Computed values

VCrAs2 (#26), (010) surface, thickness t = 12.3 Å; r²SCAN; density of electronic states g(E) within roughly 0.2 eV on either side of the Fermi level 0.646 states/eV per atom
WC-type vanadium(III) nitride; GGA-PBEsol; density of electronic states g(E) within roughly 0.4 eV on either side of the Fermi level 0.204 states/eV per atom
ordered NiGe0.5Si0.5 (#11), (001) surface, thickness t = 5.8 Å; LDA (remark: doubtful); density of electronic states g(E) within roughly 0.2 eV on either side of the Fermi level 0.551 states/eV per atom
Mg5ZnO6 (Cmmm), (010) surface, 6.3 Å film; LDA; CBM depth below vacuum 2.05 eV
ordered CrBr1.5Cl1.5, 2D sheet; GGA-PBE; magnetic moment per atom 0.75 μB/atom
hexagonal cadmium(II) selenide, neutral vacant cadmium site, 36-site supercell, μ_Cd at the Cd-rich limit; GGA-PBE (remark: doubtful); defect formation energy 3.36 eV
ordered ZnSe0.5Te0.5 (#156), neutral vacant zinc site (next to 3 Se and 1 Te), 36-site supercell; GGA-PBE; mean radial shift ⟨Δr⟩ of the defect's first neighbours (negative if inward) -0.078 angstrom; displacement d_max of the most displaced host atom 0.246 angstrom
ThOs2B2 (#70); GGA-PBEsol; density of electronic states g(E) within roughly 0.4 eV on either side of the Fermi level 0.350 states/eV per atom
Sc3AlIn2N6 (Cm); GGA-PBEsol; ΔE_mix vs. Cm ScInN2 and Cm ScAlN2 35.18 meV/atom
ordered GaTe0.5Se0.5 (#156), selenium-site antimony (site 3 of 4), on 1 of 12 sublattice sites; SevenNet-0+D3(BJ) (machine-learned potential); substitution energy E_sub 1.09 eV
Hf2Ta3 (C2/m), (001) surface, 8.7 Å film; GGA-PBEsol; density of electronic states g(E) within roughly 0.2 eV on either side of the Fermi level 1.195 states/eV per atom
ordered GeS1.75Se0.25 (#156); PBE+D3(BJ); a-axis length 3.430 angstrom; unit-cell parameter c 23.14 angstrom